Fe4AsP3Te4 [P1] / r²SCAN (remark: doubtful) / electron effective mass: 1.17 m_e
SrSc2O4 [P21/m] / AM05 (remark: doubtful) / electron effective mass: 1.29 m_e
KGaGeSeS3 [P1] / HSE / electron effective mass: 0.47 m_e
HfSnGe2O8 [Cm] / rev-vdW-DF2 / electron effective mass: 0.36 m_e